Calculated properties

vdW-DF gives NiAlCu2 in I-4m2, no. 119 an electronic density of states near the Fermi level (within about 0.2 eV) of 0.466 states/eV per atom and a mean carrier speed at the Fermi energy of 6.660 10⁵ m/s.
MS1 gives ZnNbF6 in P312, no. 149 (P = 5 GPa) an electronic density of states near the Fermi level (within about 0.2 eV) of 1.243 states/eV per atom.